Computed values

- shorted metal-ferroelectric-metal structure of Pca2_1 Hf₀.₅Zr₀.₅O₂(001) with Ti-terminated TiN(111) as top and bottom electrodes, 8 cation planes thick, ordered alloy, rock-salt TiN strained to fit the film, abrupt single-domain model, polarization counted from cubic fluorite, polarized from bottom to top, with one O moved from the film's outermost layer into the electrode at the top interface, one per 79 Å², neutral cell: spin-polarized r2SCAN+rVV10 on geometries relaxed without spin (remark: the same calculation in r2SCAN+rVV10 missed its lab check; an electrode reconstructed; the defect may be spread over several sites; the film became distorted at an interface) net energy of relocating that O atom into the electrode 0.35 eV
- zero-bias MIM junction of FE Hf₀.₅Zr₀.₅O₂(001) (Pca2_1) with Ta(110) on both sides, 8 cation planes thick, ordered alloy, bcc Ta strained to fit the film, abrupt single-domain model, polarization counted from cubic fluorite, polarized from bottom to top, with one O moved from the film's outermost layer into the electrode at the bottom interface, one per 79 Å², neutral cell: LDA on r2SCAN+rVV10 geometries (remark: the same calculation in r2SCAN+rVV10 missed its lab check) net energy of relocating that O atom into the electrode 0.83 eV